Simulation summary

Q: What does HSE06 give for ThTeF₂ (space group Pmmn)?
A: The strong-absorption onset (α = 10 μm⁻¹) is 2.415 eV, the optical reflectance for 589 nm light is 25.21 %, the n(589 nm) is 3.017, the imaginary refractive index (589 nm) is 0.011, the n(193 nm) is 2.258 and the imaginary refractive index (193 nm) is 1.891.

Q: What does LDA give for Ga₃CdCa (space group I-4m2)?
A: The volume is 19.7 Å³ per atom.

Q: What does PBEsol give for Rh₂FeS₄ (space group P-1) (+1% uniaxial strain along [001])?
A: The a is 3.419 Å, the lattice parameter b is 5.980 Å, the c lattice constant is 6.058 Å, the density is 6.287 g cm⁻³, the average nearest-neighbor distance ⟨d_NN⟩ is 2.292 Å and the shortest S–neighbor distance in the first coordination shell is 2.286 Å.

Task: estimate the GFN1-xTB (tight binding) result for WZ indium phosphide (-2.4% biaxial strain in the (10-10) plane, other dimensions held).
Answer: ΔE vs. the undeformed cell 16.27 meV/atom and mean in-plane stress (negative in compression) -4.281 GPa

Task: estimate the r2SCAN+D3(BJ) result for ZrW₃S₈ (space group P-6m2).
Answer: E_form -1.07 eV per atom

Q: What does HSE06 give for Ru₂ZrN (space group P4/nmm) (on the lattice of ZrNb2N)?
A: The magnetic moment per atom is 0.24 μB/atom.

Q: What does HISS give for AlPdMg₂ (space group P6₃/mmc)?
A: The elastic stiffness constant C33 is 116.3 GPa, the elastic stiffness constant C44 is 52.83 GPa, the Poisson's ratio (Voigt–Reuss–Hill average) is 0.268, the v_L (polycrystal) is 5.745 km/s, the transverse sound velocity v_t of the polycrystalline aggregate is 3.233 km/s and the θ_D from the mean sound velocity is 408.7 K.

Q: What does GLLB-SC give for tetragonal strontium zirconate (space group I4/mcm) (at 3 GPa)?
A: The calculated minimum direct energy gap is 6.903 eV.

Q: What does HSE06 give for PuK₂Cl₆ (space group C2/m)?
A: The largest single-site spin moment (m_max) is 3.926 μB.

Q: What does r2SCAN+rVV10 give for nickel chloride (space group P2₁/c)?
A: The average Ni-site bond length (4 nearest neighbors) is 2.188 Å.

Q: What does HSE06 give for Pt₃NiSrS₅O₃ (space group Cm)?
A: The magnetic moment per atom is 0.15 μB/atom.

Task: estimate the r2SCAN result for PdCoZr₄P₂ (space group Pm) (remark: doubtful: it includes the strain energy of another functional's geometry).
Answer: E_form -1.01 eV per atom